DFT results

DFT-HSE06 run on orthorhombic Ag5 Cr1 [Cmmm] finished: density of states within about 0.4 eV of the Fermi level = 0.224 states/eV per atom, largest spin moment on one atom = 4.285 μB